| compound | symmetry | theory | remark | result |
|---|---|---|---|---|
| Pt2 W1 | Immm, orthorhombic | r2SCAN | not checked against measurements | PDOS_W-s(EF)/ΣPDOS(EF) 3 %; PDOS_W-p(EF)/ΣPDOS(EF) 1 %; W d contribution to the projected density of states at the Fermi level 50 %; PDOS_Pt-s(EF)/ΣPDOS(EF) 3 %; PDOS_Pt-p(EF)/ΣPDOS(EF) 4 %; Pt d contribution to the projected density of states at the Fermi level 39 % |
| Pt2 Si2 Y1 | I4/mmm, tetragonal | r2SCAN | not checked against measurements; the lattice has imaginary phonons at 295 K in one or more functionals | PDOS_Y-s(EF)/ΣPDOS(EF) 2 %; PDOS_Y-p(EF)/ΣPDOS(EF) 1 %; Y d contribution to the projected density of states at the Fermi level 25 %; PDOS_Pt-s(EF)/ΣPDOS(EF) 3 %; PDOS_Pt-p(EF)/ΣPDOS(EF) 3 %; Pt d contribution to the projected density of states at the Fermi level 38 % |